| Compound | Symmetry | Method | Result |
|---|---|---|---|
| monoclinic K₃Pu₂S₆Y | C2/m | r2SCAN+rVV10 | magnetic moment 0.00 μB/atom |
| monoclinic AgO₈S₂Sc | C2/m | r2SCAN shifted to the HSE06 gap | refractive index at long wavelengths 1.66; electronic permittivity 2.77; refractive index at 589 nm 1.68; birefringence at long wavelengths 0.018; birefringence at 589 nm 0.019; Abbe number 57 |
| monoclinic Ba₂Cu₄Se₆U | P2₁/c | r²SCAN | energy above hull 0.0 meV/atom; cohesive energy 4.34 eV/atom; density 6.69 g/cm³; formation energy with spin-orbit coupling -1.243 eV/atom |
| K8SrTe6 | I-42m | r2SCAN+rVV10 | volume 37.3 Å³/atom |
| ZrSn | Pnma | r²SCAN | absorption of a small sphere in water (400 to 700 nm) 15 μm²/μm³; absorption of a small sphere in water (700 to 1350 nm) 5.7 μm²/μm³ |
| FrLaZnSe3 | Cmcm | r2SCAN+rVV10 | volume 33.0 Å³/atom |
| Sr2Rh4Bi3Sb | P-4m2 | r²SCAN | quadrupole coupling size (Sb) 204 MHz; highest NQR line (Sb) 61.3 MHz |
| C28H32ClCuN8S4 | I-4 | r2SCAN+rVV10 | volume 10.8 Å³/atom |
| monoclinic As₂Hg | C2/m | r2SCAN+rVV10 | reflectance (450 nm) 52 %; reflectance (550 nm) 50 %; reflectance (633 nm) 49 %; reflectance (650 nm) 49 % |
| Zr2CuAl | P4/mmm | r²SCAN | permittivity at 633 nm (ε1) -6.0; permittivity at 633 nm (ε2) 20 |
| orthorhombic AlCaPt | Pnma | r²SCAN | field gradient Vzz (Ca) 1.87 ×10²¹ V/m²; field gradient's asymmetry (Ca) 0.21; quadrupole coupling size (Ca) 1.84 MHz; highest NQR line (Ca) 0.393 MHz; field gradient Vzz (Al) -1.05 ×10²¹ V/m²; field gradient's asymmetry (Al) 0.15 |
| monoclinic Ba₈Ca₂Sr | C2/m | r²SCAN | elastic constant (C11) 13.4 GPa; elastic constant (C12) 8.6 GPa; elastic constant (C13) 6.7 GPa; elastic constant (C22) 15.1 GPa; elastic constant (C23) 7.6 GPa; elastic constant (C33) 13.6 GPa |